With DFT-PBEsol, we obtain for vanadium incorporated on the Sc sublattice in B1 ScS (1 out of 16) a density of electronic states g(E) within roughly 0.4 eV on either side of the Fermi level of 0.563 states/eV per atom, an electron spin polarization in an energy window around E$_{F}$ of 5.44 %, a net spin magnetic moment per cell of 2.253 μB and a maximum atom-resolved spin moment of 2.131 μB.